First-principles data

| Formula | Symmetry | Functional | Result |
|---|---|---|---|
| TiMn2Pt3 | Cmmm | r2SCAN + SOC | orbital moments (spins along b, Ti) 0.016 μB; orbital moments (spins along c, Ti) -0.002 μB |
| ScCr2Ga4 | I4/mmm, No. 139 | r2SCAN + SOC | orbital moments (spins along c, Cr) -0.011 μB; orbital moments (spins along a, Cr) -0.015 μB |
| Zr2CrNi9 | P4/mmm, No. 123 | r2SCAN + SOC | orbital moments (spins along c, Cr) 0.005 μB; orbital moments (spins along a, Cr) 0.011 μB |
| SnNbMoO6 | P42nm, No. 102 | r2SCAN + SOC | orbital moments (spins along c, Nb) -0.002 μB; orbital moments (spins along c, Mo) -0.061 μB; orbital moments (spins along a, Nb) -0.005 μB; orbital moments (spins along a, Mo) -0.064 μB |